{"formula": "ordered WS₁.₅Se₀.₅", "sg": "#6", "case": "2D slab, layer number N = 1", "xc": "HSE06@PBE", "ionization potential [eV]": 5.7}
{"formula": "ReMo₂", "sg": "#69", "xc": "r2SCAN", "DOS within ~0.2 eV of E_F [states/eV per atom]": 0.811, "average v_F [10⁵ m/s]": 6.910}
{"formula": "copper(I) chromite (CuCrO₂)", "sg": "#12", "case": "neutral oxygen interstitial, 32-atom host supercell", "xc": "HSE06", "remark": "doubtful", "computed largest eigenvalue gap in the neighborhood of the Fermi level [eV]": 1.227, "lab value": "undoped CuCrO2 (R-3m): band gap = 3.2 eV"}
{"formula": "ordered Zn₀.₂₅Cd₀.₇₅O", "sg": "#221", "xc": "SevenNet-l3i5 (machine-learned potential)", "E_form [eV per atom]": -1.0}